1. NaSrAs (space group F-43m, cubic), (110)-oriented surface, d_slab = 10.1 Å: HISS+SOC electron affinity (EA) 2.37 eV
2. In5N3As2 (space group R-3m), (11-20) surface, 3.5 Å film: HSE12s (remark: doubtful: this k-mesh is coarse for a metal) electron affinity (EA) 4.34 eV
3. InGa3Te2Se2 (space group Cm), sheet, 2 layers: DFT (LDA) (remark: doubtful) electron affinity (EA) 5.05 eV
4. RbAuSeS2 (space group C2/c, monoclinic), (100)-oriented surface, d_slab = 12.1 Å: MVS (remark: doubtful: the cells may differ in a second way, such as a distortion that only some of them made, so their differences needn't come from the stated change) electron affinity (EA) 3.11 eV
5. RbMoTeO6 (space group P312, trigonal), (11-20)-oriented surface, d_slab = 10.7 Å: DFT-r2SCAN electron affinity (EA) 4.64 eV
6. Al5As3Sb2 (space group Cm), (010) surface, 6.2 Å film: HSEsol electron affinity (EA) 4.86 eV
7. Sn4Ge4Se5Te3 (space group Pm, monoclinic), freestanding sheet, 2-layer: r²SCAN+rVV10 (remark: doubtful) electron affinity (EA) 3.86 eV
8. La2Y4Sn3O2 (space group I4/mmm, tetragonal), (101)-oriented surface, d_slab = 9.1 Å: DFT-r2SCAN electron affinity (EA) 2.57 eV
9. RbSnInCl6 (space group P312, trigonal), (11-20)-oriented surface, d_slab = 14.1 Å: optB88-vdW electron affinity (EA) 3.97 eV
10. MgS2C2O6F6 (space group R-3), sheet, 1 layer: LAK electron affinity (EA) 0.81 eV
11. La2Ti2O7, (110) thin film, thickness t ≈ 12 Å (ordered-cell indices), Se substitution at the outermost O sites: DFT-PBEsol electron affinity (EA) 3.51 eV
12. K2Cd3SnP4 (space group Cm), (010) surface, 4.3 Å film: DFT-r2SCAN electron affinity (EA) 2.27 eV
13. Al2PAs, (110) film, about 8 Å thick: optB88-vdW electron affinity (EA) 4.42 eV
14. Cs2Ga2As2O, (110) film, about 8 Å thick (on the ordered crystal's own axes), with Rb for the outermost Cs: HISS electron affinity (EA) 1.64 eV
15. HfSTe (space group P3m1), sheet, 2 layers: DFT-r2SCAN electron affinity (EA) 4.65 eV
16. RbAu2AsS4 (space group I222), (100) surface, 9.3 Å film: DFT-r2SCAN electron affinity (EA) 4.09 eV
17. ordered AlP0.4Sb0.6 (space group R3m, rhombohedral), (11-20)-oriented surface, d_slab = 4.2 Å: rMS-RPBEl electron affinity (EA) 3.51 eV
18. HfZrS2Se2 (space group P2_1/m, monoclinic), freestanding sheet, 4-layer: HISS (remark: doubtful: the k-points may have missed a band edge, or a crossing of bands) electron affinity (EA) 5.06 eV
19. InAl2P3 (space group Cc, monoclinic), (010)-oriented surface, d_slab = 17.8 Å: rVV10 electron affinity (EA) 4.28 eV
20. AsO2, Se on the O site (Se_O) (site 1 of 3) in a sheet, 1 out of 16: DFT-PBEsol (remark: doubtful) electron affinity (EA) 4.42 eV
21. LaPbO2Cl (space group P2_1/m, monoclinic), (010)-oriented surface, d_slab = 8.2 Å: SCAN electron affinity (EA) 2.03 eV
22. high-pressure UO3, (100)-oriented surface, d_slab = 7.8 Å: HLE16 electron affinity (EA) 7.69 eV
23. tetragonal KBH4, (100)-oriented surface, d_slab = 11.6 Å: SG4 electron affinity (EA) 0.94 eV
24. HfZr2S6 (space group R-3), sheet, 1 layer: N12-SX electron affinity (EA) 4.87 eV
25. Bi2S3 (space group R-3c, rhombohedral), (0001)-oriented surface, d_slab = 6.2 Å: DFT-HSE06 electron affinity (EA) 3.65 eV
26. CaLaCuTe3 (space group P21/m), (110) surface, 7.7 Å film: r²SCAN+rVV10 electron affinity (EA) 3.06 eV
27. CdSnSb2, (110) thin film, t ≈ 14 Å, outermost Sb atoms replaced with As: DFT-r2SCAN electron affinity (EA) 4.41 eV
28. double perovskite La2NiPtO6, (010)-oriented surface, d_slab = 5.7 Å: r²SCAN+rVV10 electron affinity (EA) 5.20 eV
29. Ge2O3, freestanding sheet: DFT-r2SCAN electron affinity (EA) 1.93 eV
30. KLiMgO2 (space group C2/m, monoclinic), (110)-oriented surface, d_slab = 9.5 Å: DFT-r2SCAN electron affinity (EA) 1.33 eV
31. Al3BNP3 (space group Cm, monoclinic), (010)-oriented surface, d_slab = 8.7 Å: DFT-HSE06 electron affinity (EA) 4.24 eV
32. LaBiO2Se (space group P21/m), (010) surface, 6.1 Å film: HSEsol+SOC electron affinity (EA) 2.26 eV